First-principles data

With r²SCAN molecular dynamics, we obtain for the recoil ejection of O from the surface of initially bare cubic TaN(100), then modified (added O: 5.2 per nm²) (kick along the outward normal to the O atom, which has 2 O-Ta bonds to the surface and is outermost, 0.77 nm² cell at 0 K, one trajectory after a recoil of 8.864 eV) a magnetic moment within the O's atomic spheres (at 5.39 fs) of 0.01 μB, a magnetic moment within the O's atomic spheres (at 11.87 fs) of 0.35 μB, a magnetic moment within the O's atomic spheres (at 20.43 fs) of 0.92 μB, a magnetic moment within the O's atomic spheres (at 29.12 fs) of 1.07 μB, a magnetic moment within the O's atomic spheres (at 41.64 fs) of 1.22 μB and a magnetic moment within the O's atomic spheres (at 58.81 fs) of 1.30 μB.
With r²SCAN molecular dynamics, we obtain for the recoil ejection of O from the surface of rutile-phase TiO₂(110), bare (kick along the outward normal to the O atom, which has 3 O-Ti bonds to the surface and lies 1.11 Å below the highest atom, 1.15 nm² cell at 0 K, one trajectory after a recoil of 11.02 eV) a magnetic moment within the O's atomic spheres (at 4.73 fs) of 0.00 μB, a magnetic moment within the O's atomic spheres (at 9.81 fs) of 0.00 μB, a magnetic moment within the O's atomic spheres (at 14.77 fs) of 0.00 μB, a magnetic moment within the O's atomic spheres (at 22.36 fs) of 0.79 μB, a magnetic moment within the O's atomic spheres (at 31.95 fs) of 1.04 μB and a magnetic moment within the O's atomic spheres (at 43.61 fs) of 1.26 μB.